Crystal  Symmetry  System  Functional  Result
IrLa$_4$O$_7$  C2/m  -  DFT-r2SCAN  density 7.66 g/cm³; energy above competing phases 60 meV/atom; cohesive energy 6.71 eV/atom; states at Fermi level 0.17 per eV per atom
Au$_3$K$_3$I$_8$  C2/c  -  r²SCAN+rVV10  shear modulus 4 GPa; Young's modulus 12 GPa
Pt$_2$Ge$_3$  Pnma  -  DFT-r2SCAN  formation energy -0.4 eV/atom
Zr$_3$HfO (3-1-21) surface  R-3  -  DFT-r2SCAN  surface energy 2.0 J/m2
PtIn6Ga2O8  Fm-3m  -  DFT-r2SCAN  volume 15 Å³/atom
TlSbTe$_2$ (10-14) surface  R-3m  -  DFT-r2SCAN  ionization energy 4.6 eV
CuNa$_2$KO$_2$  I4mm  -  r²SCAN+rVV10  calculated band gap 2.0 eV
Ni$_8$Ge$_{16}$B  P1  no spin  DFT-r2SCAN  volume 15 Å³/atom